Calculated properties

| formula | space group | system | method | theoretical band gap [eV] |
|---|---|---|---|---|
| Cu₂Ni₆PdSn₃ | P3̄m1, No. 164 | -4.5% (0001) biaxial strain, out-of-plane dimension fixed | PBE | 0.00 |